MACE-MPA-0 (machine-learned potential) run on hexagonal Gd2O3 (space group P-3m1, no. 164) finished: formation energy from the elements = -3.59 eV/atom; vs measured: Gd2O3 (Ia-3): formation enthalpy = -1819.6 kJ/mol, or -3.7718 eV/atom (298.15 K)
B3LYP run on ordered Sn0.375Si0.625 (space group P-43m, no. 215), uniaxial [111] strain of -1.2% finished: calculated energy band gap = 1.58 eV
AM05 run on IrCoNiSi6 (space group I4mm, no. 107), +3% (001) biaxial strain finished: D(E) averaged from about 0.2 eV below to about 0.2 eV above EF = 0.289 states/eV per atom
RPBE run on Sn2Mo2N5F5 (space group Pm), +2.25% shear strain between [001] and [010] (remark: doubtful: the cells may differ in a second way, such as a distortion that only some of them made, so their differences needn't come from the stated change) finished: calculated energy band gap = 0.55 eV
PBE run on SrHf7 (space group Pmm2, no. 25), +0.75% (001) biaxial strain finished: mean atomic volume = 24.5 Å^3/atom
PBEsol run on rocksalt VN (space group Fm-3m, no. 225) finished: D(E) averaged from about 0.2 eV below to about 0.2 eV above EF = 0.818 states/eV per atom, Fermi velocity averaged over the Fermi surface = 4.547 10⁵ m/s
SevenNet-0 (machine-learned potential) run on B3 ZnO finished: compression modulus = 129 GPa; vs measured: ZnO (wurtzite, P63mc): bulk modulus = 143.58 GPa (single crystal, 293 K, adiabatic, Hill average, ultrasonic pulse)
PBEsol run on ordered Sc0.5In0.5N (space group R-3m, no. 166), +2% biaxial strain in (0001), no Poisson relaxation finished: lowest zone-center optical phonon frequency (negative if imaginary) = 94.67 cm^-1